Computed values

We ran r2SCAN meta-GGA on As on Ga's site next to C on As's site in zinc-blende GaAs (space group F-43m) (charge -1, atom: Ga with 1 C at 2.05 Å and 3 As at 2.49 to 2.52 Å, 2.0 Å from the defect) and found that its net Bader charge on Ga in the ground state is 0.81 e and its change in Ga Bader charge relative to the perfect crystal is 0.14 e.

We ran r2SCAN meta-GGA on the B(Ga)–Sc(Ga) complex in wurtzite GaN (space group P6_3mc) (charge state 0) and found that its mean QTAIM charge q(Ga) of 2 atoms 4.1 Å from the centre of the defect is 1.60 e, its Bader charge of one Ga atom 4.4 Å from the defect center is 1.60 e and its Bader charge of one N atom 4.6 Å from the defect center is -1.61 e.